At the DFT-r2SCAN level, CaYPt4In2 (P-6m2) shows a resistivity from phonons at 300 K (in the basal plane) of 14.67 μΩ cm, a resistivity from phonons at 300 K (along c) of 22.94 μΩ cm, an electron-phonon coupling constant λ of 0.286 and an electrons' mean free path at 300 K of 10.37 nm.
According to DFT-r2SCAN, Zn5AuCu2 (I4/mmm) (on the lattice of Pd5AuCu2) (remark: doubtful) has a resistivity from phonons at 300 K (in the basal plane) of 7.239 μΩ cm, an electron-phonon coupling constant λ of 0.458 and an electrons' mean free path at 300 K of 12.94 nm.
At the DFT-r2SCAN level, LuY₂Cu (P4/mmm) (on the lattice of LaY2Cu) shows a resistivity from phonons at 300 K (in the basal plane) of 78.16 μΩ cm, a resistivity from phonons at 300 K (along c) of 218.5 μΩ cm, an electron-phonon coupling constant λ of 0.798 and an electrons' mean free path at 300 K of 1.824 nm.
According to DFT-PBEsol, Sc₂AsTe (P6₃/mmc) has a resistivity from phonons at 300 K (in the basal plane) of 17.17 μΩ cm, a resistivity from phonons at 300 K (along c) of 150.9 μΩ cm, an electron-phonon coupling constant λ of 0.203 and an electrons' mean free path at 300 K of 8.002 nm.
At the DFT-r2SCAN level, Zr₂AuZn (P4mm) shows a resistivity from phonons at 300 K (in the basal plane) of 19.35 μΩ cm, a resistivity from phonons at 300 K (along c) of 70.15 μΩ cm, an electron-phonon coupling constant λ of 0.286 and an electrons' mean free path at 300 K of 8.188 nm.
At the DFT-r2SCAN level, HfRuIr6 (P4/mmm) shows a resistivity from phonons at 300 K (in the basal plane) of 16.61 μΩ cm, a resistivity from phonons at 300 K (along c) of 15.19 μΩ cm, an electron-phonon coupling constant λ of 0.421 and an electrons' mean free path at 300 K of 5.335 nm.
According to DFT-r2SCAN, YPd₂Al₃ (P6/mmm) has a resistivity from phonons at 300 K (in the basal plane) of 17.65 μΩ cm, a resistivity from phonons at 300 K (along c) of 10.77 μΩ cm, an electron-phonon coupling constant λ of 0.415 and an electrons' mean free path at 300 K of 10.56 nm.
According to DFT-r2SCAN, MgTiZr2C (P4/mmm) (on the lattice of MgScZr2C) has a resistivity from phonons at 300 K (in the basal plane) of 41.79 μΩ cm, a resistivity from phonons at 300 K (along c) of 38.77 μΩ cm, an electron-phonon coupling constant λ of 0.340 and an electrons' mean free path at 300 K of 4.271 nm.
At the DFT-r2SCAN level, Nb4InZnC2 (P-6m2) shows a resistivity from phonons at 300 K (in the basal plane) of 36.05 μΩ cm, a resistivity from phonons at 300 K (along c) of 55.41 μΩ cm, an electron-phonon coupling constant λ of 0.406 and an electrons' mean free path at 300 K of 5.094 nm.
According to DFT-r2SCAN, TaNbSi₂As₂ (P4mm) has a resistivity from phonons at 300 K (in the basal plane) of 44.78 μΩ cm, a resistivity from phonons at 300 K (along c) of 57.47 μΩ cm, an electron-phonon coupling constant λ of 0.222 and an electrons' mean free path at 300 K of 9.458 nm.
At the DFT-r2SCAN level, Ta₂Zr₂VN₅ (P6̄m2) (on the lattice of Ta2Nb2VN5) shows a resistivity from phonons at 300 K (in the basal plane) of 27.33 μΩ cm, a resistivity from phonons at 300 K (along c) of 113.3 μΩ cm, an electron-phonon coupling constant λ of 0.410 and an electrons' mean free path at 300 K of 5.435 nm.
At the DFT-r2SCAN level, VNi2Si2 (P4/mbm) shows a resistivity from phonons at 300 K (in the basal plane) of 55.53 μΩ cm, a resistivity from phonons at 300 K (along c) of 26.47 μΩ cm, an electron-phonon coupling constant λ of 0.429 and an electrons' mean free path at 300 K of 4.704 nm.